Calculated properties

## Rb2KAsF6 [Fm-3m]
r2SCAN meta-GGA results
a: 9.075 angstrom
mass per unit volume: 3.546 g/cc
mean nearest-neighbour distance: 2.325 angstrom
average nearest-neighbor distance for fluorine atoms: 2.047 angstrom

## ilmenite-type ZnSnO3, Bi-for-Sn substitution, 1/8 substitution
DFT (PBEsol) results
a: 5.350 angstrom
c lattice constant: 14.07 angstrom
mean dopant-site bond length (CN = 6): 2.236 angstrom
change in average atomic volume: 1.557 %

## Ti2Si3C5 [P3m1], V substituting for Ti (site 1 of 2), 1 in 6
r2SCAN meta-GGA results
a: 3.160 angstrom
c lattice constant: 13.09 angstrom
mean dopant-site bond length (CN = 4): 1.920 angstrom
change in average atomic volume: -0.942 %

## B2AlN3 [P3m1], Si-for-B substitution (site 2 of 4), 25% Si doping
DFT (PBEsol) results
a: 2.787 angstrom
c lattice constant: 14.21 angstrom
mean dopant-site bond length (CN = 4): 1.829 angstrom
change in average atomic volume: 7.953 %